Calculations on a surface Pt atom (bonded to 9 Pt, and to Ti of the adsorbate; 0.2 Å above the adsorbate-free surface's top heavy atom; one of 2 alike) beside the adsorbed product of the step TiCl3* → TiCl2* + Cl* (earlier: TiCl4 dissociates at its bond to Cl) on bare Pt(111) (coverage 0.94 per nm²) with PBEsol ΔSCF on r2SCAN+rVV10 geometries (remark: its lab check passed, but had no case like this; the program warned about the relaxation's electronic state; the product may have lower forms) yield an EB(Pt 4f7/2) (EF = 0, calibrated to one experimental line) of 71.40 eV and a Pt 4f7/2 chemical shift referenced to the substrate's own Pt 4f7/2 line of 0.34 eV.